* reaction Rh(cod)(Cp)* → Rh(Cp)* + cod* on Rh(111) precovered with 5.1 O per nm², 1.57 nm² cell, cod: 1,5-cyclooctadiene: r²SCAN+rVV10//rev-vdW-DF2 (remark: the same calculation in rev-vdW-DF2 missed its lab check on clean surfaces' barriers; any barrier to entering the layer is left out; DFT didn't follow the whole path; the slab's lower magnetic state isn't used) E<sub>a</sub>,app (from the gas-phase reactant) -0.15 eV
* reaction Mo((CH3)3CN)2(N(CH3)2)2* → Mo(CH3C(CH2)(CH3)N)((CH3)3CN)(N(CH3)2)2* + H* on Mo(110) precovered with 9.1 NH per nm², supercell area of 1.75 nm²: rev-vdW-DF2 (remark: this method missed its lab check on clean surfaces' barriers; the layer rearranges into a higher form than its reference, and a lower one may exist; getting through the layer probably has a higher barrier) E<sub>a</sub>,app (from the gas-phase reactant) -0.58 eV
* SiCl<sub>2</sub>I<sub>2</sub>* dissociation to SiCl<sub>2</sub>I* and I* on C54-phase TiSi<sub>2</sub>(131) with mixed Si/Ti termination (indexed with a < b < c): optB88-vdW//rev-vdW-DF2 (remark: the same calculation in rev-vdW-DF2 missed its lab check; it probably has a faster way to split) E<sub>a</sub>,app (from the gas-phase reactant) -2.64 eV
* decomposition step of surface-bound cyclic CH(CH<sub>3</sub>)CH<sub>2</sub>CH<sub>2</sub>CH<sub>2</sub>CH<sub>2</sub> to cyclic C(CH<sub>3</sub>)CH<sub>2</sub>CH<sub>2</sub>CH<sub>2</sub>CH<sub>2</sub> plus adsorbed H on Ir(111): RPBE//rev-vdW-DF2 E<sub>a</sub>,app (from the gas-phase reactant) 1.55 eV
* reaction Ni(iPr-amd)2* → Ni(CH3CH(CH3)NC(CH2)NCH(CH3)CH3)(iPr-amd)* + H* on Ni/Si-terminated NiSi(111) precovered with 2.6 H per nm², 1.54 nm² cell, iPr-amd: N,N'-diisopropylacetamidinate: RPBE//rev-vdW-DF2 (remark: the layer rearranges into a higher form than its reference, and a lower one may exist) E<sub>a</sub>,app (from the gas-phase reactant) 1.76 eV
* Co/Si-terminated CoSi(100): SiCl<sub>3</sub>OC(CH<sub>3</sub>)(CHC(CH<sub>3</sub>)(O))* -> acac* + SiCl<sub>3</sub>*, acac: acetylacetonate: optB88-vdW//rev-vdW-DF2 (remark: the same calculation in rev-vdW-DF2 missed its lab check; only an estimate, as no saddle converged) E<sub>a</sub>,app (from the gas-phase reactant) -1.47 eV
* reaction H2* → 2 H* on Si-terminated tetragonal MoSi2(112) precovered with 16.9 F per nm², supercell area of 1.24 nm²: optB88-vdW//rev-vdW-DF2 (remark: the same calculation in rev-vdW-DF2 missed its lab check on clean surfaces' barriers; the barrier may be too high, as the path starts above the reactants' lowest state; the surface itself rearranges; the layer rearranges into a higher form than its reference, and a lower one may exist; may include a further rebuilding of the surface; the saddle is mainly another motion than the bond's breaking) E<sub>a</sub>,app (from the gas-phase reactant) 1.18 eV
* the reaction AlH2I* → AlH2* + I* on Al-terminated γ-TiAl(110): RPBE//rev-vdW-DF2 E<sub>a</sub>,app (from the gas-phase reactant) -1.29 eV
* reaction Ru(dmbd)(CO)3* → Ru(CH3C(CH)C(CH2)CH3)(CO)3* + H* on Ru(0001) precovered with 0.6 dmbd per nm², 1.59 nm² cell, dmbd: 2,3-dimethylbutadiene: r²SCAN+rVV10//rev-vdW-DF2 (remark: the same calculation in rev-vdW-DF2 missed its lab check on clean surfaces' barriers; DFT didn't follow the whole path) E<sub>a</sub>,app (from the gas-phase reactant) -4.44 eV, transition-state destabilization relative to the clean surface, both energies referenced to the gas (positive = less stable) -0.22 eV
* loss of one I atom from adsorbed AlH<sub>2</sub>I to the Al/Rh-terminated RhAl(110) surface, leaving AlH<sub>2</sub>* and I*: r²SCAN+rVV10//rev-vdW-DF2 (remark: the same calculation in rev-vdW-DF2 missed its lab check; the barrier may be far too high, as the path may not begin at the reactant's lowest pose; the saddle is mainly another motion than the bond's breaking) E<sub>a</sub>,app (from the gas-phase reactant) -2.93 eV
* dissociation of adsorbed SiFI3 into adsorbed SiI3 and an adsorbed F atom on Si-terminated PtSi(011) (axes b < a < c): rev-vdW-DF2 (remark: this method missed its lab check; the path may rise further; only an estimate, as no saddle converged; further bonds break past the saddle) E<sub>a</sub>,app (from the gas-phase reactant) -0.51 eV
* the reaction Cu(acac)2* → Cu(acac)* + acac* on Al-terminated θ-CuAl2(001) precovered with 3.8 CH3 per nm², 1.83 nm² cell, acac: acetylacetonate: optB88-vdW//rev-vdW-DF2 (remark: the same calculation in rev-vdW-DF2 missed its lab check on clean surfaces' barriers; the barrier may be far too high, as the path may not begin at the reactant's lowest pose; the surface itself rearranges; the layer rearranges into a higher form than its reference, and a lower one may exist; the search may have missed a lower arrangement of the layer; an earlier saddle may be higher) E<sub>a</sub>,app (from the gas-phase reactant) -4.38 eV
* reaction Ni(CO)4* → Ni(CO)3* + CO* on Al/Ni-terminated NiAl(110) precovered with 5.3 CH3 per nm², supercell area of 0.94 nm²: optB88-vdW//rev-vdW-DF2 (remark: the same calculation in rev-vdW-DF2 missed its lab check on clean surfaces' barriers; counts from the reactant's rearranged layer; the top may be too high, as its layer is in a higher form than the reactant's; any barrier to entering the layer is left out) E<sub>a</sub>,app (from the gas-phase reactant) -0.37 eV
* SiI<sub>2</sub>* → SiI* + I* step on the Ni-terminated δ-Ni<sub>2</sub>Si(100) slab (axes b < a < c): r²SCAN+rVV10//rev-vdW-DF2 (remark: the same calculation in rev-vdW-DF2 missed its lab check; the saddle has no imaginary mode on a rigid slab; the top lies below the separated reactants or products) E<sub>a</sub>,app (from the gas-phase reactant) -4.00 eV
* the reaction AlH3(N(CH3)3)* → AlH3* + N(CH3)3* on Al-terminated RuAl(100) precovered with 14.9 Al per nm², 1.07 nm² cell: RPBE//rev-vdW-DF2 (remark: the barrier may be far too high, as the path may not begin at the reactant's lowest pose; the layer is metastable; only an estimate, as no saddle converged) E<sub>a</sub>,app (from the gas-phase reactant) 0.15 eV, transition-state destabilization relative to the clean surface, both energies referenced to the gas (positive = less stable) 0.81 eV
* I scission step SiI<sub>3</sub>OC(CH<sub>3</sub>)(CHC(CH<sub>3</sub>)(O))* → SiI<sub>2</sub>OC(CH<sub>3</sub>)(CHC(CH<sub>3</sub>)(O))* + I* on the Si termination of NiSi<sub>2</sub>(111): RPBE//rev-vdW-DF2 E<sub>a</sub>,app (from the gas-phase reactant) 0.43 eV